Calculated properties

Q: What does HSE06 give for FeNi7 (space group P-6m2)?
A: The volume is 11.1 Å³/atom.